With r²SCAN, we obtain for Mg14Rh6IrCu21 [R-3] a bulk modulus of 121 GPa.

With r2SCAN+rVV10, we obtain for Mg8Hg7RhSe8S8 [R3m] a bulk modulus of 56 GPa.

Calculations on In2SeS2 [I4_1/amd] with r²SCAN yield a bulk modulus of 55 GPa.

Calculations on Na7Ir8O24 [R3] with r²SCAN yield a bulk modulus of 81 GPa.

With r²SCAN, we obtain for BaLaZr3Ru2SnSe [P4/nmm] a bulk modulus of 76 GPa.

Calculations on NiTaWO6 [P4_2nm] with r²SCAN yield a bulk modulus of 214 GPa.

Calculations on Sn5O8 [P2_1/c] with r2SCAN+rVV10 yield a bulk modulus of 64 GPa.

With r²SCAN, we obtain for Hf2Re [Cmcm] a bulk modulus of 154 GPa.

With r²SCAN, we obtain for Lu6Mg5Ge5O24 [I-42d] a bulk modulus of 157 GPa.

Calculations on Ti16Cu11P16S8 [P-3m1] with r²SCAN yield a bulk modulus of 119 GPa.

With r2SCAN+rVV10, we obtain for Sr2Bi2O4Se [I4/mmm] a bulk modulus of 44 GPa.

With r²SCAN, we obtain for CoHf2N4 [Fd-3m] a bulk modulus of 205 GPa.

Calculations on Li24BeZn7P4 [P3m1] with r²SCAN yield a bulk modulus of 42 GPa.

With r²SCAN, we obtain for CoIrGe2 [Pmn21] a bulk modulus of 168 GPa.

Calculations on BiIrS3 [Pnma] with r2SCAN+rVV10 yield a bulk modulus of 70 GPa.

Calculations on InGaO3 [Pnma] with LDA yield a bulk modulus of 209 GPa.

Calculations on Zr3Zn2Si3 [Pmma] with r²SCAN yield a bulk modulus of 125 GPa.

With r2SCAN+rVV10, we obtain for Cs2CaZnCl6 [Fm-3m] a bulk modulus of 36 GPa.

Calculations on Ba3Ti2O6Br [P4/nmm] with r2SCAN+rVV10 yield a bulk modulus of 76 GPa.

Calculations on LiAsTeO6 [R3] with r²SCAN yield a bulk modulus of 74 GPa.

With PBEsol, we obtain for SrGe [P2_12_12_1] a bulk modulus of 39 GPa.

Calculations on Sn2SbTe [P4/nmm] with r2SCAN+rVV10 yield a bulk modulus of 52 GPa.

With r²SCAN, we obtain for Hf2N [Pnnm] a bulk modulus of 199 GPa.

Calculations on BaH2 [Fm-3m] with r²SCAN yield a bulk modulus of 29 GPa.

Calculations on PbCd4Al12S21 [Fmm2] with r²SCAN yield a bulk modulus of 36 GPa.

Calculations on Fe2GaV3O12 [Cmcm] with r2SCAN+U yield a bulk modulus of 104 GPa.

Calculations on Cr3Ti2WO16 [P-1] with r2SCAN+rVV10 yield a bulk modulus of 35 GPa.

With r²SCAN, we obtain for ZrGa3 [Pm-3m] a bulk modulus of 104 GPa.

Calculations on Ti3Ge [P4_2/n] with r²SCAN yield a bulk modulus of 127 GPa.

With r²SCAN, we obtain for Ta2Co2AlGe [P-4m2] a bulk modulus of 185 GPa.

Calculations on Hf3GeO8 [I-42m] with r²SCAN yield a bulk modulus of 239 GPa.

Calculations on Ti3MoN4 [Cmmm] with r²SCAN yield a bulk modulus of 312 GPa.